Crystal & Symmetry & Case & Method & Remark & Result \\
\hline
Bi$_2$Ge$_3$Te$_6$ & R3m, no. 160 & - & r2SCAN+rVV10 & - & DOS near E$_F$ (about ±0.4 eV) 0.249 states/eV per atom \\
rhombohedral ReLi2Se3 & R-3c, no. 167 & - & r2SCAN meta-GGA & - & DOS near E$_F$ (about ±0.4 eV) 0.508 states/eV per atom \\
intermetallic ZrCr$_2$Pd$_9$ & P4/mmm, no. 123 & - & DFT-LDA & - & DOS near E$_F$ (about ±0.4 eV) 0.912 states/eV per atom; spin polarisation near the Fermi level 53.82 %; maximum spin magnetic moment on a single atom 2.658 μ_B \\
hafnium zirconium palladium arsenide (HfZr$_2$Pd$_4$As$_4$) & Pm, no. 6 & [001] axis strained by +2.25%, remaining dimensions unchanged & mBEEF & doubtful: the average over energy may be far from the value at the Fermi level itself, and can even change the other way & DOS near E$_F$ (about ±0.4 eV) 0.214 states/eV per atom \\
TaW4MoAs6 & P3m1 & -1.6% uniaxial strain along [0001] & v2-sregTM & - & DOS near E$_F$ (about ±0.4 eV) 0.951 states/eV per atom \\
Hf3SnSe7Te & P3m1 & +0.8% biaxial strain in the (0001) plane & SG4 & doubtful: the average over energy may be far from the value at the Fermi level itself, and can even change the other way & DOS near E$_F$ (about ±0.4 eV) 0.175 states/eV per atom \\
intermetallic VCo$_4$Ga$_3$ & Cmcm, no. 63 & - & DFT (PBEsol) & - & DOS near E$_F$ (about ±0.4 eV) 0.747 states/eV per atom; spin polarisation near the Fermi level 29.10 %; maximum spin magnetic moment on a single atom 0.547 μ_B; ΔE vs. I4/mmm order 21.48 meV/atom \\
ordered ZrCuSi$_{0.75}$Ge$_{0.25}$ & Pm, no. 6 & fixed Zr$_4$Ir$_4$Si$_3$Ge cell & r2SCAN meta-GGA & - & DOS near E$_F$ (about ±0.4 eV) 0.430 states/eV per atom \\